* Fe13O32V8 (001) surface (#12): r²SCAN surface formation energy 1.06 J/m2
* Ni4P3SrZn (#63): r²SCAN K0 129 GPa
* Ga2Ir2Mn (#164): r²SCAN K0 176 GPa
* AuZn (P213), (210) surface: r²SCAN surface formation energy 1.05 J/m2
* AlFe6In4MnO18 (#38): r²SCAN+U+rVV10 K0 197 GPa
* Ba3B12O2 (I4/mmm): r²SCAN volume 12.4 Å^3/atom
* AlGeN3Zn (#33): r²SCAN heat of formation -0.76 eV per atom
* BC7Rb (#40): r²SCAN+rVV10 net magnetization 0.00 Bohr magnetons per atom
* IrO4Ti (#7): r²SCAN heat of formation -2.07 eV per atom
* MnTiNbN2 (P4/nmm): r²SCAN calculated density 6.89 g cm⁻³, cohesive energy Ec 6.02 eV per atom, electronic density of states at the Fermi level N(EF) 0.402 per eV per atom
* AlIO (#29): r²SCAN+rVV10 heat of formation -2.13 eV per atom
* Ge3Ta2Zr (#14): r²SCAN volume 17.6 Å^3/atom